an unsaturated bond on a Ge atom bonded to three other Ge atoms, close to the interface of GeO₂ on Ge(001) (1.5 Å into the Ge from interface 2, total charge 0, reaction: Ge• + HCl → Ge-Cl + H) was studied in HISS (remark: one path at one site in one model; the released atom ends up bonded, not free; an end point may not be fully relaxed; not checked against measurements), where its energy of the final state relative to the neutral dangling bond alone and HCl in the gas equals 1.40 eV.